[r2SCAN+rVV10] Ba10Te8I9Cl3 (P4): ρ = 5.27 g cm⁻³, energy relative to competing phases = 63 meV per atom, cohesive energy = 3.91 eV/atom
[r2SCAN] CdHg2PdLi4 (R-3m): ρ = 8.32 g cm⁻³, energy relative to competing phases = 32 meV per atom, cohesive energy = 1.90 eV/atom, Fermi-level density of states = 0.31 per eV per atom
[r2SCAN] AgNa5Sb2S6 (Pm): ρ = 3.15 g cm⁻³, cohesive energy = 3.10 eV/atom
[PBEsol] Ru2ScSi2 (Pbcm): ρ = 7.00 g cm⁻³, Fermi-level density of states = 0.50 per eV per atom
[r2SCAN] gallium(I) chloride (Cmcm): ρ = 3.52 g cm⁻³, cohesive energy = 2.81 eV/atom
[r2SCAN] AgS2 (Pnnm): ρ = 4.73 g cm⁻³, energy relative to competing phases = -16 meV per atom, cohesive energy = 3.00 eV/atom, Fermi-level density of states = 0.42 per eV per atom
[r2SCAN+rVV10] CsCuF4 (P4/mmm), no spin: ρ = 4.91 g cm⁻³, cohesive energy = 3.61 eV/atom, Fermi-level density of states = 0.219 per eV per atom
[r2SCAN] RbGeBrCl2 (Pna2_1): ρ = 3.18 g cm⁻³, energy relative to competing phases = 29 meV per atom, cohesive energy = 3.09 eV/atom
[r2SCAN] Tc3YB2 (P6/mmm): ρ = 8.12 g cm⁻³, energy relative to competing phases = 124 meV per atom, cohesive energy = 6.18 eV/atom, Fermi-level density of states = 0.55 per eV per atom
[r2SCAN] Rb2BiReO6 (R3m): ρ = 5.33 g cm⁻³, energy relative to competing phases = 148 meV per atom, cohesive energy = 4.51 eV/atom
[r2SCAN] YbCa3S4 (Pm-3m): ρ = 3.84 g cm⁻³, energy relative to competing phases = 8 meV per atom, cohesive energy = 4.96 eV/atom
[PBEsol] MgZnGa (P4/nmm): ρ = 5.02 g cm⁻³, Fermi-level density of states = 0.24 per eV per atom
[r2SCAN] Hg2BaLi3 (P6/mmm): ρ = 6.23 g cm⁻³, energy relative to competing phases = 18 meV per atom, cohesive energy = 1.65 eV/atom, Fermi-level density of states = 0.39 per eV per atom
[r2SCAN] Cd4PdPr (P-6m2): ρ = 8.64 g cm⁻³, energy relative to competing phases = 43 meV per atom, Fermi-level density of states = 0.55 per eV per atom
[r2SCAN+U] MnNiLi3O5 (C2/m): ρ = 4.30 g cm⁻³, energy relative to competing phases = 17 meV per atom
[r2SCAN] 1T-niobium(IV) selenide: ρ = 6.02 g cm⁻³, energy relative to competing phases = 50 meV per atom, cohesive energy = 4.79 eV/atom, Fermi-level density of states = 0.65 per eV per atom [expt.: NbSe2 (hexagonal, P63/mmc): density 6.3 g/cm³ (298 K)]
[r2SCAN] cubic rubidium tetrahydridoborate (F-43m): ρ = 2.00 g cm⁻³, energy relative to competing phases = -120 meV per atom, cohesive energy = 3.16 eV/atom [expt.: RbBH4 (fcc, Fm-3m): density 1.919 g/cm³]
[r2SCAN] ZrSn2O6 (Pnnm): ρ = 6.33 g cm⁻³, cohesive energy = 5.72 eV/atom
[r2SCAN+rVV10] HfNiBaSe3 (Cmcm): ρ = 7.48 g cm⁻³, cohesive energy = 5.17 eV/atom, Fermi-level density of states = 0.155 per eV per atom
[r2SCAN] NiNb2 (I4/mcm): ρ = 8.69 g cm⁻³, energy relative to competing phases = -18 meV per atom, cohesive energy = 6.01 eV/atom, Fermi-level density of states = 1.18 per eV per atom
[r2SCAN+rVV10] Bi2Pb5O4F8 (P-1): ρ = 8.16 g cm⁻³, energy relative to competing phases = 83 meV per atom, cohesive energy = 4.11 eV/atom
[r2SCAN] ruthenium diboride (R-3m): ρ = 7.61 g cm⁻³, Fermi-level density of states = 0.516 per eV per atom [expt.: RuB2 (Pmmn): density 7.567 g/cm³ (X-ray)]
[r2SCAN+rVV10] plumbous hydroxide (C2/c): ρ = 6.68 g cm⁻³, cohesive energy = 3.84 eV/atom [expt.: Pb(OH)2 (phase not stated): density 5.69 g/cm³]
[r2SCAN+rVV10] SnIn2MgP4 (Pmn2_1): ρ = 4.10 g cm⁻³, energy relative to competing phases = 3 meV per atom, cohesive energy = 3.47 eV/atom